Simulation summary

RbSn2I2F (P-3m1) was studied in r2SCAN+rVV10, where its ΔHf equals -1.0 eV atom⁻¹.